LAK on r2SCAN geometries gives an O atom (bonded to 1 In and 2 Ga; 3.57 Å from the defect) at an O vacancy holding one H (charge +1; as H on metal; the missing O was bonded to 1 In, 1 Ga and 2 Zn; nearest metals In at 1.9 Å, Zn at 2.0 Å, Zn at 2.1 Å, Ga at 2.2 Å and Ga at 3.6 Å) in amorphous In-Ga-Zn oxide (In:Ga:Zn = 2:1:1) (remark: such values missed their lab check; a learned potential made the glass) a ¹⁷O NMR quadrupolar coupling parameter C_Q of 3.62 MHz.

rev-vdW-DF2//PBE0-D3(BJ) predicts that the gas-phase reaction Ru2Cl8 → 2 RuCl4 (remark: not checked against measurements; a ground state's spin is unsure) has an enthalpy of dissociation at 298 K of 78.7 kJ mol⁻¹.

ωB97M(2)//PBE0-D3(BJ) gives the gas-phase reaction InH2(NHMe) → InH2 + NHMe (remark: not checked against measurements) a bond dissociation enthalpy, ΔH_298 of 299.2 kJ mol⁻¹.

r2SCAN+rVV10//rev-vdW-DF2 predicts that cleavage of oxygen from surface-bound MoOI$_{2}$, with MoI$_{2}$ and O both staying adsorbed, on Mo$_{3}$Si(110) terminated by silicon (remark: this method puts whole depositions too far uphill) has a ΔE$_{rxn}$ (species adsorbed separately) of 0.31 eV.

r²SCAN predicts that polar orthorhombic (Pca21) ZrO2 with Sr on 3.12% of the cation sites and compensating vacancies on 1.56% of the O sites ((111) film at -3% biaxial strain, one quasi-random Zr31SrO63 cell) (remark: not checked against measurements) has a cell length a of 5.229 Å, a b-axis lattice parameter of 5.028 Å and a cell parameter c of 5.074 Å.

CCSD(T)//ωB97X-D3(BJ) predicts that the gas-phase dissociation HCOOMe → CH2OCHO + H (parent molecule: methyl formate) (remark: not checked against measurements) has a dissociation energy at 0 K of 4.23 eV.

scalar-relativistic r2SCAN predicts that an isolated pair of neutral Li and Ge atoms (lowest electronic state found, positive if the Ge end is positive) has an electric dipole moment at an internuclear distance of 0.3 Å of -0.96 D, an electric dipole moment at an internuclear distance of 0.35 Å of -1.18 D, an electric dipole moment at an internuclear distance of 0.4 Å of -1.44 D, an electric dipole moment at an internuclear distance of 0.45 Å of -1.73 D, an electric dipole moment at an internuclear distance of 0.5 Å of -1.96 D and an electric dipole moment at an internuclear distance of 0.6 Å of -2.02 D.

rev-vdW-DF2//r2SCAN+rVV10 predicts that the reaction [C4H9S]* + HfCl4 → Cl* + [C4H9S]HfCl3 at a full inhibitor layer of butanethiol (bound by BuSH + OH* → C4H9S* + H2O; 5.7 per nm²), less one molecule per cell, on native cobalt oxide, modelled as wurtzite CoO(0001) with 5.7 bridging OH/nm² (1.40 nm² of surface per supercell) (remark: not checked against measurements; from a constrained structure, not a true saddle; the constraint may raise the top; the products lie above the transition state; this method nearly closes the oxide's gap) has an apparent barrier (transition state vs. separated reactants) of 0.73 eV.

r2SCAN + Boltzmann transport with a constant mean free path predicts that Ni$_{2}$W$_{3}$N [P4$_{1}$32, cubic] (crystal structure from r2SCAN) (remark: this method missed its lab check; the bands' parts of the mean Hall coefficient nearly cancel, so unequal scattering could change even its sign) has a 295 K ordinary Hall coeff. (low field, − for electrons, + for holes) of 2.58 ×10⁻¹⁰ m³/C.

transition-state theory on optB88-vdW//r2SCAN+rVV10 gives the reaction [C4H10N]* + HfCl4 → Cl* + [C4H10N]HfCl3 at a full inhibitor layer of butylamine (bound by BuNH2 → C4H10N* + ½ H2; 6.1 per nm²) on bare Cu(111) (1.48 nm² cell, gas at 10 Pa) (remark: not checked against measurements; from a constrained structure, not a true saddle; the final products' energy is unknown; with estimated vibrations) a log10 of the net rate per site in s⁻¹ at 150 °C, for this reaction in the absence of competing ones of -30.6, a log10 of the net rate per site in s⁻¹ at 250 °C, for this reaction in the absence of competing ones of -24.7 and a log10 of the net rate per site in s⁻¹ at 350 °C, for this reaction in the absence of competing ones of -20.7.

rev-vdW-DF2 predicts that HCHO/HfN(100) with mixed Hf/N termination (remark: this method missed its lab check; the program warned about an electronic state) has a chemisorption or physisorption energy (negative if bound) of -2.37 eV and a formation energy relative to CH$_{4}$(g), H$_{2}$O(g) and H$_{2}$(g) of -0.03 eV.

r²SCAN predicts that an O atom (bonded to 3 Ga; 2.57 Å from the defect) at interstitial H (charge +1; as a hydroxyl; nearest metals Ga at 2.4 Å, Ga at 2.5 Å, Ga at 2.6 Å, Ga at 2.6 Å and Ga at 2.7 Å) in amorphous Ga$_{2}$O$_{3}$ (remark: such values missed their lab check; a learned potential made the glass) has a ¹⁷O NMR quadrupolar coupling parameter C_Q of 6.62 MHz and a η (EFG) of 0.37.

r²SCAN gives an O atom (bonded to 4 In; 2.86 Å from the defect) at interstitial H (charge -1; as H on metal; nearest metals In at 1.8 Å, Zn at 2.3 Å, Zn at 2.7 Å, Zn at 2.9 Å and Zn at 3.0 Å) in amorphous In-Zn oxide (In:Zn = 1:1) (remark: such values missed their lab check; a learned potential made the glass; usually not the lowest form at this charge; includes a lasting rearrangement of the glass) a ¹⁷O NMR quadrupolar coupling parameter C_Q of 1.35 MHz and a η (EFG) of 0.80.

BEEF-vdW on rescaled rev-vdW-DF2 geometries gives one Ge atom filling a monovacancy 2.1 Å beneath the Ru(0001) surface (remark: the same calculation in rev-vdW-DF2 missed its lab check on pure metals) an energy to replace one ruthenium atom with germanium using the elemental solids as reservoirs of 0.09 eV and an E$_{segr}$ from a like site at 4.2 Å depth to this site (negative if exothermic) of -0.15 eV.

RPBE//r2SCAN+rVV10 gives the reaction H* → H(g) (desorption of a radical) at a surface As atom on otherwise clean GaAs(001)-c(4×4)β (a neighbouring As bears nothing, the dimer is the middle one of its block, 1.28 nm² cell) (remark: not checked against measurements; includes a rearrangement of the surface; the surface rearranged as it relaxed) a ΔE$_{des}$ of 1.51 eV.

transition-state theory on rev-vdW-DF2//r2SCAN+rVV10 predicts that the reaction N2H4 → NHNH2* + H* (dissociative adsorption) on Mo(110), with half a layer of O in threefold hollows (2×1) (1.12 nm² cell) (remark: r2SCAN+rVV10 missed its lab check on barriers) has a base-10 logarithm of the rate constant (s⁻¹) at 100 °C, with the adsorbed state as the initial state of 6.6, a base-10 logarithm of the rate constant (s⁻¹) at 200 °C, with the adsorbed state as the initial state of 7.9, a base-10 logarithm of the rate constant (s⁻¹) at 300 °C, with the adsorbed state as the initial state of 8.8 and a base-10 logarithm of the rate constant (s⁻¹) at 400 °C, with the adsorbed state as the initial state of 9.4.